{"formula": "ZrAl2O5", "sg": "Pmmn", "xc": "r2SCAN, at 300 K with vibrations", "r2SCAN volume at 300 K including vibrational effects [Å³/atom]": 10.79}
{"formula": "Al2ScYO6", "sg": "Pmn21", "xc": "r2SCAN, at 300 K with vibrations", "r2SCAN volume at 300 K including vibrational effects [Å³/atom]": 9.88}
{"formula": "PtNi3Fe4Si16", "sg": "P4/mmm", "xc": "r2SCAN, at 300 K with vibrations", "r2SCAN volume at 300 K including vibrational effects [Å³/atom]": 13.23}